crystal, symmetry, case, functional, density of states within about 0.4 eV of the Fermi energy [states/eV per atom]
Hf2NP, R-3m, -, DFT (PBE), 0.259
ZrTiNbN3, Imm2, "neutral vacant niobium site, periodic cell with 30 atoms", DFT (PBEsol), 0.365
TaNb2N3, P21/m, "substitutional fluorine on the nitrogen site (next to 3 Nb and 3 Ta), 16.7% F-doped", PW91, 0.429
PbAl2, P-3m1, -, DFT-LDA, 0.437
MoWN2, P3m1, "In substituting for W (site 1 of 2), 1 in 8", DFT (PBE), 0.362
Hf2TiC3, Immm, -, DFT (PBEsol), 0.158
CuSe2, Pa-3, -, DFT (PBEsol), 0.568
GaAl3N2As2, R3m, "neutral gallium antisite on the arsenic site (next to 4 Al), periodic cell with 32 atoms", DFT (PBEsol), 0.157
TiMo2ReS8, Pmm2, "substitutional selenium on the sulfur site (next to 2 Mo and 1 Ti), on 1 of 16 sublattice sites", r2SCAN+SOC, 0.394
GeSi6C6Sn, Cm, "neutral vacant carbon site (site 5 of 6), periodic cell with 42 atoms", r2SCAN meta-GGA, 0.161
Hf2ZrN2, R-3m, -, r2SCAN meta-GGA, 0.357
Nb2CS2, -, "P substituting for S in a sheet, 25% P", rSCAN, 0.326